Formula  Case  Functional  Result
ZnS:Mg (25 cat%), layered hexagonal structure with the layers fixed flat  stress-free, one quasi-random Zn36Mg12S48 cell  r2SCAN+rVV10  average Bader charge of Zn 1.01 e; average Bader charge of Mg 1.69 e; average Bader charge of S -1.18 e
Zn$_{0.67}$Mg$_{0.33}$O:Sr (4.17 cat%), layered hexagonal structure with the layers fixed flat  stress-free, one quasi-random Zn30Mg16Sr2O48 cell  r2SCAN+rVV10  average Bader charge of Zn 1.29 e; average Bader charge of Mg 1.74 e; average Bader charge of Sr 1.50 e; average Bader charge of O -1.45 e
Zn$_{0.67}$Mg$_{0.33}$O:Sr (16.7 cat%), layered hexagonal structure with the layers fixed flat  stress-free, one quasi-random Zn24Mg16Sr8O48 cell  r2SCAN+rVV10  average Bader charge of Zn 1.27 e; average Bader charge of Mg 1.74 e; average Bader charge of Sr 1.51 e; average Bader charge of O -1.47 e
layered hexagonal (held flat) ZnO with Se on 2.08% of the anion sites  stress-free, Zn48O47Se cell  r2SCAN+rVV10  average Bader charge of Zn 1.30 e; average Bader charge of O -1.31 e; average Bader charge of Se -0.86 e
cubic (zinc blende) ZnO with 8.33 cation% substitutional Li and compensating O vacancies (4.17% of O sites)  stress-free, one quasi-random Zn44Li4O46 cell  r2SCAN+rVV10  average Bader charge of Zn 1.27 e; average Bader charge of Li 0.89 e; average Bader charge of O -1.29 e
wz-ZnO:Na,Sc with 8.33% Na and 8.33% Sc as percentages of all cation sites  stress-free, one quasi-random Zn40Na4Sc4O48 cell  r2SCAN+rVV10  average Bader charge of Zn 1.28 e; average Bader charge of Na 0.86 e; average Bader charge of Sc 2.03 e; average Bader charge of O -1.31 e